Computed values

With r²SCAN+D3(BJ)-ATM, we obtain for Tl replacing In in hexagonal Ti$_4$InN$_2$S (P$\bar{6}$m2) (1 in 4) an energy of substitution of 0.51 eV.